crystal  symmetry  functional  remark  result
NbAlC  P4/nmm  PET-MAD-S 1.6 (machine-learned potential)  doubtful: the cell is unstable against strain in DFT  VRH shear modulus G 88.91 GPa; Hill Young's modulus E_H 230.7 GPa; elastic stiffness c11 315.2 GPa; elastic stiffness c12 200.8 GPa; elastic stiffness c13 124.1 GPa; elastic stiffness c33 233.5 GPa
WSe3  Im-3  DFT (PBEsol)  -  VRH shear modulus G 61.27 GPa; Hill Young's modulus E_H 149.8 GPa; elastic stiffness c11 187.9 GPa; elastic stiffness c12 40.89 GPa; elastic stiffness c44 54.24 GPa; VRH Poisson's ratio 0.222